According to r2SCAN shifted to the HSE06 gap, CdTiSiO5 (space group C2/c) has a b-axis refractive index at 589 nm of 2.03, a refractive index at 589 nm for light polarized almost perpendicular to the bc plane of 2.03 and an index of refraction at 589 nm for light polarized 3° from the c-axis of 2.17.

According to r2SCAN shifted to the HSE06 gap, GaPuF₆ (space group No. 166) has a refractive index for 589 nm light polarised normal to the c axis of 1.41 and a n (E ∥ c, λ = 589 nm) of 1.42.

At the r2SCAN shifted to the HSE06 gap + spin-orbit coupling level, Hf₂Pt₂InBi (space group No. 122) shows a refractive index for 589 nm light polarised normal to the c axis of 5.30 and a n (E ∥ c, λ = 589 nm) of 5.48.

According to r2SCAN+U shifted to the HSE06 gap, FePO4 (space group P-1) has a refractive index at 589 nm for light polarized at 25° to b of 1.77, an index of refraction at 589 nm for light polarized 39° from the c-axis of 1.81 and a principal refractive index at 589 nm (35° from a) of 1.81.

At the r2SCAN+rVV10 shifted to the HSE06 gap level, CsTaOCl4 (space group C2) shows a b-axis refractive index at 589 nm of 1.92, an index of refraction at 589 nm for light polarized 54° from the c-axis of 1.97 and a principal refractive index at 589 nm (33° from a) of 2.00.

At the r2SCAN shifted to the HSE06 gap level, Sr₆Pd₅O₁₅ (space group No. 5) shows an index of refraction at 589 nm for light polarized 39° from the c-axis of 2.35, a b-axis refractive index at 589 nm of 2.38 and a principal refractive index at 589 nm (30° from a) of 2.65.

According to r2SCAN+rVV10 shifted to the HSE06 gap, AgHgTeI (space group R3m) has a refractive index for 589 nm light polarised normal to the c axis of 2.73 and a n (E ∥ c, λ = 589 nm) of 2.74.

At the r2SCAN+rVV10 shifted to the HSE06 gap level, Rb3KAg2P2 (space group Pm) shows a principal refractive index at 589 nm (38° from a) of 2.51, an index of refraction at 589 nm for light polarized 52° from the c-axis of 3.07 and a b-axis refractive index at 589 nm of 3.43.

At the r2SCAN shifted to the HSE06 gap level, Bi2AuPuO8 (space group P-1) shows an index of refraction at 589 nm for light polarized 49° from the c-axis of 2.31, an index of refraction at 589 nm for light polarized 47° from the c-axis of 2.79 and a principal refractive index at 589 nm (44° from a) of 2.89.

According to r2SCAN shifted to the HSE06 gap, K₄SnO₄ (space group No. 2) has an index of refraction at 589 nm for light polarized 39° from the c-axis of 1.67, a refractive index at 589 nm for light polarized at 11° to b of 1.68 and a principal refractive index at 589 nm (39° from a) of 1.70.

At the r2SCAN+U shifted to the HSE06 gap level, LiCoPO₄ (space group No. 15) shows an index of refraction at 589 nm for light polarized 43° from the c-axis of 1.72, a principal refractive index at 589 nm (44° from a) of 1.73 and a b-axis refractive index at 589 nm of 1.76.

At the r2SCAN+rVV10 shifted to the HSE06 gap level, KGdZnSe₃ (space group No. 63) shows a real part of the refractive index for E ∥ a at 589 nm of 2.54, a b-axis refractive index at 589 nm of 2.38 and a n (E ∥ c, λ = 589 nm) of 2.54.